| formula | space group | system | method | remark | result |
|---|---|---|---|---|---|
| GeBiSb3Te7 | P3m1 | - | r2SCAN+rVV10 | doubtful: it includes the strain energy of another functional's geometry | E_form -0.1 eV/atom |
| B4NPAs2 | Pmm2 | at 3 GPa | PBE+D3(BJ) | - | atomic volume 13 Å³ per atom |